Simulation summary

Compound	Space group	System	Functional	Remark	Result
hexagonal La2O3	P-3m1	Sb on La's site, charge -2, on the O site with 4 La at 2.37 to 2.45 Å, atom: O with 1 Sb at 2.17 Å, 5 La at 2.54 to 3.00 Å and 1 O at 2.78 Å, 2.2 Å from the defect	HSE06 ΔSCF on r2SCAN geometries	such values missed their lab check	core-level O 1s binding-energy shift (relative to the same site in the perfect crystal) 0.66 eV; core-level O 1s binding-energy shift (relative to the mean over O's sites in the perfect crystal) 0.40 eV
InSb	F-43m	Sc on In's site at the intrinsic stacking fault on (111), charge 0	r2SCAN (VASP)	-	relaxation volume (far from the fault) 1.7 Å³
gaseous ZnMe(NHMe)	-	name: methyl(methylamido)zinc	binary-encounter-Bethe (BEB) theory on Hartree-Fock orbitals with an ωB97M-V threshold	not checked against measurements	total electron-impact ionization cross section at 70 eV 11.3 Å²; total electron-impact ionization cross section at 100 eV 11.1 Å²; total electron-impact ionization cross section at 200 eV 9.17 Å²; total electron-impact ionization cross section at 500 eV 5.69 Å²; total electron-impact ionization cross section at 1000 eV 3.57 Å²
one Cu atom on free-standing monolayer 1H-MoS2 with a 21.8° tilt boundary of pentagons and heptagons, with S-S bonds	-	at the transition state for passing through	r2SCAN+rVV10	-	distance from the sheet's mid-plane 0.16 Å; Bader charge of Cu 0.37 e; Hirshfeld moment of Cu 0.00 μB; net spin moment 1 μB; shortest Cu-S distance 2.18 Å; shortest Cu-Mo distance 2.54 Å
monoclinic P21/c HfO<sub>2</sub> doped with 6.25% Si on the cation sites	-	clamped to the polar phase's (001) plane at 0% biaxial strain, in its own lowest orientation, one quasi-random Hf30Si2O64 cell	r2SCAN	not checked against measurements	shortest edge of the pseudocubic cell 4.997 Å; middle edge of the pseudocubic cell 5.172 Å; longest edge of the pseudocubic cell 5.298 Å
Al(C<sub>2</sub>H<sub>5</sub>)<sub>3</sub>/γ-TiAl(110) (Al-terminated)	-	-	optB88-vdW//rev-vdW-DF2	the same calculation in rev-vdW-DF2 missed its lab check; some starts fell apart, so it may be short-lived	adsorption energy (negative if bound) -1.14 eV; formation energy (against Al(s), CH4(g) and H2(g)) 3.06 eV
Ta<sub>4</sub>N<sub>5</sub> (tantalum nitride)	I4/m, tetragonal	cobalt substituting for nitrogen (CoN), the lowest of the inequivalent sites	r2SCAN	not checked against measurements	solution energy (against bulk Co and N2) 3.61 eV
F-adsorbed InP(110) (θ = 4.1 F/nm², initially adsorbate-free surface)	-	removal of one surface atom as In(g), 1.47 nm² cell	r2SCAN+rVV10	not checked against measurements; a rebuilt layer, which a real surface needn't reach; an upper bound	removal energy (at the easiest site found, with any ligands taken from the surface) 5.21 eV